Computed values

formula & symmetry & system & theory & volume [Å³/atom] \\
\hline
tetragonal MgZnO$_{2}$ & I$\bar{4}$2d & ε$_{biax}$ = +1.5% in the (001) plane & DFT-PBEsol & 11.9 \\